r2SCAN+rVV10 predicts that one CO molecule in amorphous SiO2 (at one cell's bottleneck, in a ring of 7 Si and 7 O atoms, centred 2.22 Å from the nearest atom of the undisturbed glass, closest contact O to O 2.55 Å, at the transition state) (remark: a learned potential made the glass) has a net Bader charge on the molecule of -0.02 e, a bond length r of the molecule of 1.136 angstrom, a Δr_max of the host atoms of 0.30 angstrom and a glass strain energy of 0.26 eV.